{"formula": "baddeleyite (zirconium(IV) oxide)", "case": "N substituting for O (NO), O_3c site, defect charge -1, N_def = 1×10²⁰ cm⁻³, scattering by carriers omitted, BTE-RTA, 300 K", "xc": "HSE06 (partly with r2SCAN force constants) + T-matrix and Boltzmann transport", "remark": "the same calculation in r2SCAN missed its lab check on dopants that give free carriers; the defect's scattering is probably a little low; the host's anharmonic force constants fit less well than usual", "phonon mean free path (MFP) at which cumulative κ reaches 50% of the total [nm]": 27}
{"formula": "a-InGaZnO₄ at a low density of 4.75 g/cm³", "case": "Ga atom (bonded to 4 O; 3.62 Å from the defect) at an O vacancy (charge +2; the missing O was bonded to 3 In and 1 Ga; nearest metals In at 2.0 Å, In at 2.2 Å, Ga at 2.4 Å, In at 2.8 Å and Zn at 3.6 Å)", "xc": "LAK on r2SCAN geometries", "remark": "such values missed their lab check; a learned potential made the glass; includes a lasting rearrangement of the glass", "⁷¹Ga QCC (C_Q) [MHz]": -21.6}
{"formula": "the reactant complex of the gas-phase protolysis Cu(P(CH3)3)(acac) + CH3OH → Cu(P(CH3)3)(CH3O) + Hacac", "case": "singlet; Hacac: acetylacetone (enol), acac: acetylacetonate", "xc": "r2SCAN-D4//ωB97X-D3(BJ)", "remark": "not checked against measurements", "H_rel (298 K, separated reactants as zero) [kJ mol⁻¹]": -43.8}
{"formula": "transition state of the gas-phase reaction Hf(N(CH3)2)3Cp + cyclo[CH2SiH2CH2SiH2] → Hf(CH2SiH2CH2SiH2(cyclo[CHCHCHCHCH]))(N(CH3)2)3", "case": "singlet path; second reactant: a molecular model of a carbosilane ring of two Si; surface modeled: a low-k organosilicate", "xc": "ωB97X-D3(BJ)", "remark": "another of the model's groups binds in the highest saddle, which may lie too low", "Si···C separation in the nascent bond [angstrom]": 2.57, "MBO of the forming Si–C bond": 0.25}
{"formula": "near-interfacial V_O defect containing 2 added F atoms, a-HfO₂ on a-Al₂O₃", "case": "0.1 Å into the a-Al₂O₃ from interface 1", "xc": "hybrid DFT (HSE06)", "remark": "one site in one model; the defect moves or rebonds away from this site; a lower structure may be missing; includes a wider rearrangement of the stack; its depth differs with its charge; not checked against measurements", "−ΔE for the capture of 2 free F atoms, with q = +2 before and after capture [eV]": 5.92, "energy released on binding 2 free F atoms, for EF = E_VBM of amorphous HfO₂ [eV]": 5.92, "passivation energy gain relative to 2 free F atoms (positive = bound), for a midgap Fermi level in a-HfO₂ [eV]": 8.78}
{"formula": "Ge₄SSe₃", "sg": "P-1, No. 2", "case": "Pb substituting for Ge (PbGe), ordered alloy, 2i site coordinated by 1 S and 2 Se, average bond length 2.53 Å, elemental reservoirs", "xc": "hybrid DFT (HSE06)", "remark": "not checked against measurements", "midgap formation energy [eV]": -0.60, "equilibrium charge state for a mid-gap Fermi level [e]": 0.00, "formation energy in the 0 charge state with the Fermi level at the valence band maximum [eV]": -0.60}
{"formula": "Ar at the bcc Mo Σ3(110) twist grain boundary", "case": "one segregated atom for every 0.84 nm² of boundary", "xc": "DFT (r2SCAN)", "remark": "not checked against measurements", "surface segregation energy from a substitutional site in bulk Mo, solute at its most stable site on either fracture surface (negative if bound) [eV]": -8.56}
{"formula": "hydroxylated α-Al2O3(0001), with 15.3 bridging OH per nm²", "case": "ordered monolayer of the aminosilane C15H36N2Si (O-H* + R-SiMe2(NMe2) → O-SiMe2R* + HNMe2, R = 11-aminoundecyl), 3.41 molecules per nm², 2 per cell", "xc": "r2SCAN+rVV10 on rev-vdW-DF2 geometries", "remark": "not checked against measurements", "per-molecule reaction energy ΔEr (from the uncoated surface and gaseous reactant, ΔEr < 0 favorable) [eV]": -0.24}
{"formula": "B₂H₆/aminated m-HfO₂(001) (3.8 μ-NH₂ and 3.8 μ-OH per nm²)", "case": "adsorbed without dissociation, 0.95/nm²", "xc": "RPBE-D3//r2SCAN+rVV10", "remark": "not checked against measurements; the surface is metastable, as it has a lower form", "electronic adsorption energy ΔE_ads, exothermic negative [eV]": -0.39}
{"formula": "non-crystalline In–Ga–Zn oxide with [In]:[Ga]:[Zn] = 3:1:1", "case": "O atom (bonded to 2 In and 1 Ga; 1.76 Å from the defect) at interstitial H (charge -1; as a hydroxyl; nearest metals Zn at 2.6 Å, In at 2.9 Å, In at 2.9 Å, Ga at 3.0 Å and In at 3.1 Å)", "xc": "DFT (r2SCAN)", "remark": "such values missed their lab check; a learned potential made the glass; it may ionize in a larger cell; metals trap two of the electrons, and in HSE06 such forms are almost never as stable as charge +1", "¹⁷O quadrupole coupling constant (C_Q) [MHz]": 3.32, "asymmetry ηQ of the quadrupole coupling tensor": 0.56}
{"formula": "aluminium nitride (AlN)", "case": "native Al interstitial (Alᵢ), total magnetic moment 1 μB for q = +2 and 0 μB for q = +1", "xc": "DFT (r2SCAN)", "remark": "one charge is never the lowest (negative U); this method missed its lab check", "transition level ε(2+/+) measured from the VBM [eV]": 3.04, "transition level ε(2+/+) measured down from the CBM [eV]": 1.86}
{"formula": "BH2 adsorbed on Ru(10-15) precovered with 11.8 B per nm²", "case": "1.35 nm² cell", "xc": "RPBE//rev-vdW-DF2", "remark": "the same calculation in rev-vdW-DF2 missed its lab check on clean surfaces", "formation energy (reference species: BH₃(g), H₂(g)) [eV]": -1.81, "ΔΔE_ads vs. clean surface (positive = weaker binding) [eV]": 0.39}
{"formula": "gallium mononitride (GaN)", "case": "Sc-Fe pair (ScGa–FeGa), charge 0, spin 5/2, about C1 symmetry, nucleus: Fe with 4 N at 1.94 to 1.97 Å, part of the defect and with the most spin", "xc": "r2SCAN on HSE06 geometries", "∫(ρ↑ − ρ↓) dV over the atom's Voronoi cell [electrons]": 3.972}
{"formula": "bare Co(0001)", "case": "surface Co atom (bonded to 9 Co, and to Cl and W of the adsorbate; level with the adsorbate-free surface's top heavy atom; one of 3 alike) beside the adsorbed product of the step WCl5 → WCl4* + Cl*, coverage 1.19 per nm²", "xc": "r2SCAN+rVV10", "remark": "the program warned about the relaxation's electronic state; the product may have lower forms", "min. Co-Co bond distance [angstrom]": 2.40, "largest bonded Co–Co distance [angstrom]": 2.54, "Co(surface)-Cl(adsorbate) bond distance [angstrom]": 2.36, "Co(surface)-W(adsorbate) bond distance [angstrom]": 2.71}
{"formula": "bare Pt(111)", "case": "surface Pt atom (bonded to H and 9 Pt, and to Si of the adsorbate; 0.1 Å above the adsorbate-free surface's top heavy atom; one of 2 alike) beside reacted SiH4 (split into SiH (on Pt) and 3 × H (on Pt)), coverage 0.94 per nm²", "xc": "r2SCAN on r2SCAN+rVV10 geometries", "remark": "other products may be lower", "net Bader charge of the platinum atom in the ground state [e]": -0.43, "final-state Bader charge of Pt, including the core-hole charge [e]": -0.28}
{"formula": "Al(CH₃)* + H* -> Al* + CH₄* on RuAl(110) (Al/Ru termination)", "xc": "RPBE//rev-vdW-DF2", "remark": "this method puts whole depositions too far uphill", "reaction energy with each species adsorbed separately [eV]": 0.62}
{"formula": "In-Zn-O in the amorphous phase (In:Zn at. ratio 1:2)", "case": "O atom (bonded to 1 In and 3 Zn; 2.81 Å from the defect) at interstitial H (charge +1; as a hydroxyl; nearest metals Zn at 2.3 Å, Zn at 2.4 Å, In at 2.5 Å, Zn at 2.5 Å and Zn at 2.6 Å)", "xc": "HSE06 on r2SCAN geometries", "remark": "such values missed their lab check; a learned potential made the glass", "¹⁷O quadrupole coupling constant (C_Q) [MHz]": -1.61}
{"formula": "boron nitride (BN)", "sg": "F-43m, No. 216", "case": "C-C pair (CN–CN), spin-1/2 center with charge -1 and roughly C_2v symmetry", "xc": "DD-PBE0 on HSE06 geometries", "total net spin on boron atoms [electrons]": 0.28, "total net spin on carbon atoms [electrons]": 0.50, "total net spin on nitrogen atoms [electrons]": 0.22}
{"formula": "aluminium trifluoride (AlF₃)", "case": "recoiling F atom, α-AlF₃, CN = 2 (Al), 176 atoms, 0 K, knock-on ~3° from [0001], 54° from the closest bond, miss distance 0.8 Å to the F atom 4.1 Å in front, one MD run with 15.7 eV PKA energy", "xc": "RPBE on r2SCAN geometries", "remark": "not checked against measurements", "trajectory maximum of E_pot − E_pot(perfect crystal) [eV]": 11.60}
{"formula": "NiCl₂* → NiCl* + Cl* on Si-terminated NiSi₂(111) with 15.6 Si/nm² preadsorbed", "case": "periodic surface cell of 1.15 square nanometres", "xc": "RPBE//rev-vdW-DF2", "transition-state energy referenced to the vapor-phase reactant [eV]": -2.13, "difference in gas-referenced transition-state energy between the covered and clean surfaces (covered − clean) [eV]": 0.05}
{"formula": "4H-carborundum", "case": "Mg-Al pair (MgSi–AlSi), 4H polytype, charge 0, spin 3/2, on the hexagonal site of Si and the quasi-cubic site of Si, about Cs symmetry, nucleus: C with 3 Si at 1.85 Å and 1 Al at 1.99 Å, 3.03 Å from the atom with the most spin", "xc": "PBEsol on HSE06 geometries", "isotropic ¹³C hyperfine coupling constant [MHz]": 4.42, "¹³C anisotropic hyperfine parameter b (A∥ = a + 2b) [MHz]": 2.66, "∫(ρ↑ − ρ↓) dV over the atom's Voronoi cell [electrons]": 0.085}
{"formula": "near-interface Si dangling bond with two Si and one Ge back-bonds at SiO₂ on Si-strained Si₀.₅Ge₀.₅(001)", "case": "0.8 Å into the Si0.5Ge0.5 from interface 2, total charge 0, reaction: Si• + HCl → Si-Cl + H", "xc": "r2SCAN+rVV10", "remark": "one path at one site in one model; a route with other bond changes is lower; the released atom ends up bonded, not free; more than one step, with one saddle converged; not checked against measurements", "ETS − EIS [eV]": 0.44, "reverse barrier [eV]": 1.41}
{"formula": "cluster of 6 Zn atoms on the clean β-Si₃N₄(0001) surface", "case": "unreacted with the surface", "xc": "r2SCAN+rVV10", "remark": "this method missed its lab check; the surface is metastable, as it has a lower form; the flat form isn't level", "total energy difference, heaped or upright configuration minus flat-lying configuration [eV]": 0.95}
{"formula": "Al₀.₇₅Sc₀.₂₅N in the NaCl (B1) structure containing 2.08% magnesium and 2.08% hafnium on the metal sites", "case": "fully relaxed, single Al₃₄Sc₁₂HfMgN₄₈ SQS", "xc": "r2SCAN+rVV10", "remark": "this method missed its lab check", "E − Ewz [meV per formula unit]": 145.3}